Calculated properties

compound & space group & system & method & remark & result \\
\hline
Cd3Zn2S5 & C2 & P substituting for S (site 2 of 3), 10% P & r2SCAN+D4 & doubtful & net μ_spin per cell 0.269 Bohr magnetons; maximum spin magnetic moment on a single atom 0.075 Bohr magnetons \\
Cs2PdSb2 & Cmcm, No. 63 & (010) facet, 7.5 Å film & LAK & doubtful: it includes the strain energy of another functional's geometry & surface formation energy 0.2 J m-2 \\
AsFe4P3Se4 & P1, No. 1 & - & r2SCAN meta-GGA & - & direction-averaged hole mass mh (harmonic mean) 1.238 mₑ; ΔH_mix relative to FePSe (P21/c) and FeAsSe (P21/c) 8.336 meV atom⁻¹ \\
K3DyV2O8 & P-3m1 & P substituting for O (2-fold site), 12.5% P & TASK & not the ground state & net μ_spin per cell 6 Bohr magnetons; maximum spin magnetic moment on a single atom 4.953 Bohr magnetons \\